Computed values

compound; case; theory; remark; isotropic ¹⁷O hyperfine coupling [MHz]; principal ¹⁷O hyperfine value (smallest in size) [MHz]; principal ¹⁷O hyperfine value (middle in size) [MHz]; principal ¹⁷O hyperfine value (largest in size) [MHz]
amorphous InGaZnO4; "O atom (neighbours Ga at 1.88 Å (which has 5 O), Zn at 1.96 Å (3 O), In at 2.07 Å (4 O); 2.64 Å from the defect) at an O vacancy (charge +1; the missing O was bonded to 1 In, 1 Ga and 1 Zn; nearest metals Ga at 1.7 Å, Zn at 2.1 Å, In at 2.2 Å, Zn at 2.8 Å and Zn at 3.0 Å)"; HSE06 on r2SCAN geometries; "not checked against measurements; a learned potential made the glass; this form is never the stable one in HSE06"; -17.4; -6.8; -7.1; -38.4